Calculated properties

TaNbVW, (110)-oriented slab, thickness: approx. 11 Å by rev-vdW-DF2 -> work function 4.9 eV
Sc₂Rh₃Ga in P-3m1, (10-10) slab, t_film = 3.8 Å by vdW-DF2 -> work function 3.8 eV
IrPt8 in I4/mmm, (001) surface, 7.8 Å film by r2SCAN+SOC -> work function 5.7 eV
Y₆BiSe₅ in C2/m, (010) slab, t_film = 18.4 Å by DFT-LDA -> work function 3.1 eV